beryllium in P63/mmc | DFT-r2SCAN | net moment 0.00 μB per atom
SrB2S4 in P21/c | DFT-r2SCAN | net moment 0.00 μB per atom
Sc3InS6 in R3 | r²SCAN+rVV10 | density 3.45 g/cm³ | energy above competing phases 41 meV/atom | cohesive energy 5.19 eV/atom
La7InAl7SbO24 in P1 | r²SCANh | energy of formation -3.33 eV per atom
Ag2CdSiSe3S in Cm | r²SCAN+rVV10 | shear modulus 14 GPa | Young's modulus 38 GPa
Pt5SnSi in P4/mmm | the RPA on formation and cohesion (on r²SCAN's orbitals) | cohesive energy by the RPA 5.67 eV per atom
DyMn6Ge6 in P6/mmm | DFT-r2SCAN (remark: 4f moments left out) | net moment 0.00 μB per atom
Fe7Ti3O15 in R-3 | DFT-r2SCAN (remark: the magnetic order is undecided) | largest atomic moment 3.72 μB | magnetisation 0.55 T | lead of parallel spins over the best other order -183 meV per magnetic atom
K3BrCl2 in P-3m1 | DFT-r2SCAN | bulk modulus 18 GPa
RbSc3Te4 in P63/mmc | DFT-r2SCAN | volume 29.6 Å³ per atom
Hg2GeSe4 in I-4 | HSE06+D3 | computed band gap 1.29 eV [experiment: band gap = 1.17 eV (low-temperature tetragonal)]
Ta11RuSi24 (010) in C2 | DFT-PBEsol | surface energy 2.40 J/m²
Ag2CdGeTe2Se2 in C2 | DFT-HSE06 | computed band gap 0.72 eV
RuRh4 in R-3m, dilute Cu solute | DFT-r2SCAN | heat of solution of Cu 0.23 eV | heat of solution of Cu at saturation 0.23 eV | change of volume by one atom of Cu -1.5 Å³ | excess of the heat at saturation over that from the element 0.00 eV
Ag2CdGeTe3Se in Cm | DFT-HSE06 | complexity factor of the holes in HSE06 1.0 | hole mass in HSE06, in the lightest direction 0.17 mₑ | hole mass in HSE06, in the heaviest direction 1.25 mₑ | least vertical distance from the holes' band to the next, near its edge, in HSE06 0.07 eV | assured complexity factor of the holes in HSE06 1.0 | assured density-of-states mass of the holes in HSE06 0.35 mₑ
Al2Ge2O7 in C2/c | DFT-HSE06 | computed least direct gap 5.61 eV | density 4.07 g/cm³ | energy above competing phases 12 meV/atom
ordered Mg0.125Zn0.875TeO4 (10-1) in C2 | DFT-r2SCAN | surface energy 1.75 J/m²
Ba2InO3Cl in P4/nmm | DFT-HSE06 | computed least direct gap 4.10 eV
YAl2Ge2 (10-12) in P-3m1 | DFT-r2SCAN (remark: on (10−12), C next to Y, H to Ge and Y) | barrier to splitting adsorbed CH4 in r2SCAN 1.43 eV | barrier to splitting gaseous CH4 in r2SCAN 1.214 eV | transition-state energy for splitting CH4 in r2SCAN 1.21 eV
PrGeSi in Imma | DFT-r2SCAN | energy of formation -0.65 eV per atom
MnFe2Ga3 in Cmmm, (100) surface | DFT-r2SCAN | surface energy 1.49 J/m²
GdClF2 in Cmcm | DFT-r2SCAN | volume 16.4 Å³ per atom
ordered Sb2Se2.625S0.375 in P-1, Cd_{Sb} center | r²SCAN+rVV10, against HSE06's band edges | defect's donor level, below the conduction-band bottom 1.20 eV | defect's acceptor level, above the valence-band top 0.28 eV | defect's deepest level, from the nearer band edge 0.28 eV
ZnCoAl4O8 in F-43m, V_{O}^{0} center | r²SCAN+U | change of the net moment by a vacancy 0.00 μB